With r2SCAN, we obtain for P_Al at the coincidence-site-lattice interface between Al-terminated θ-CuAl2(001) and N-terminated WC-type TaN(0001) (areal solute density 1/1.08 nm⁻², commensurate 3:15 surface cells, θ = 15°, ε(TaN) = 0.1%, -3.7%) (remark: not checked against measurements; an idealized interface, with no sites tried inside the TaN; may depend strongly on the coverage; the conductor would break within itself first; the fracture surfaces are metastable) a free-surface segregation energy from a substitutional site in bulk CuAl2 (negative if bound), solute on the CuAl2 fracture surface of -1.74 eV.
With r2SCAN, we obtain for Co substituting for Cu at the coincidence interface of Al-terminated θ-CuAl2(001) with Ti(0001) (one solute atom per 1.08 nm², with Ti strained 0.1% and -3.6% to fit a 3:15 surface-cell match at 15° rotation) (remark: not checked against measurements; an idealized interface, with no sites tried inside the Ti; the partner has distorted; the host has moments that may be an artifact; the interface was relaxed in a higher electronic state; the conductor would break within itself first; the fracture surfaces are metastable) a free-surface segregation energy from a substitutional site in bulk CuAl2 (negative if bound), solute on the CuAl2 fracture surface of -0.19 eV.